Calculated properties

Compound; System; Method; Remark; Energy of the non-flat (heaped or upright) geometry referenced to the flat-lying geometry [eV]
4-atom Nb nanocluster on adsorbate-free beta-Si3N4(0001); before reaction with the surface; r2SCAN+rVV10; "this method missed its lab check; an atom lies within the surface; the surface is metastable, as it has a lower form"; -0.32